We ran DFT (PBEsol) on Ni₄Mn₄Fe (I4/mmm, tetragonal) (remark: not the ground state; doubtful) and found that its magnetic moment per atom is 0.01 μ_B/atom.
When Be₄CdS₄Se (I4̄m2, tetragonal) is calculated with r2SCAN meta-GGA (remark: without LO-TO splitting), the highest optical phonon frequency at Γ is 628 cm⁻¹.
When AuRhCo₂Ba₂B₄ (C222, orthorhombic) is calculated with vdW-DF3-opt2, the cell volume per atom is 16.3 Å³ per atom.
We ran HSE06 hybrid DFT on Rb₃KI₄Br₂Cl₂ (P1, triclinic) and found that its E_f is -1.37 eV/atom.
We ran HSE06 hybrid DFT on WPt2 (I4/mmm) and found that its cell volume per atom is 15.3 Å³ per atom.
We ran DFT (PBEsol) on ScTlSSe (P-6m2) and found that its cell volume per atom is 23.5 Å³ per atom.
We ran rigid-ion Morse (force field) on SnGeSiO₆ (P312, trigonal) (under biaxial strain of -1.5% in the (0001) plane) and found that its E_strain is 7.758 meV atom⁻¹ and its average in-plane stress (tensile positive) is -8.552 GPa.
We ran BLYP on GaZr₂ (I4/mmm, tetragonal) and found that its average DOS within approximately ±0.2 eV of the Fermi level is 0.948 states/eV per atom and its avg. Fermi velocity v_F is 3.541 10⁵ m/s.
We ran HSE06 hybrid DFT on Ba2TiSnO6 (Fm-3m) and found that its theoretical E_g^dir is 4.633 eV.
We ran MS2 on HfIr (P4/mmm) and found that its average DOS within approximately ±0.2 eV of the Fermi level is 0.720 states/eV per atom and its avg. Fermi velocity v_F is 5.325 10⁵ m/s.
When MgB (R3̄m, rhombohedral) is calculated with r2SCAN meta-GGA, the bulk resistivity × MFP, basal plane is 11.61 10⁻¹⁶ Ω m² and the ρλ along the c-axis is 19.52 10⁻¹⁶ Ω m².
When Al₃InP₃As (Pmm2, orthorhombic) (P = 4.5 GPa) is calculated with r2SCAN+D4 (remark: without LO-TO splitting), the highest optical phonon frequency at Γ is 475 cm⁻¹.